GGA-PBEsol predicts that the (100) surface of Li-La-Sn compound LiLaSn2 in #63 (thickness t = 11.3 Å) has an electron work function of 3.32 eV.
OFR2 gives C2 N4 Nb1 Ti5 in #156 a density of states N(E) averaged over approximately EF ± 0.4 eV of 0.346 states/eV per atom.
r2SCAN+SOC gives SrPdP (strontium palladium phosphide) in #109 (remark: doubtful: it includes the strain energy of another functional's geometry) a formation energy per atom of -1.11 eV atom⁻¹.
r2SCAN+rVV10 gives a 2D sheet of Zr-Ni-Bi compound ZrNiBi in #63 (2-layer-thick film) (remark: doubtful) a cleavage energy Ecl of 0.59 J m⁻².